crystal, space group, case, functional, surface energy [J/m²]
Hg₄ZnS₅ (100), #119, slab thickness = 8.1 Å, DFT-PBEsol, 0.3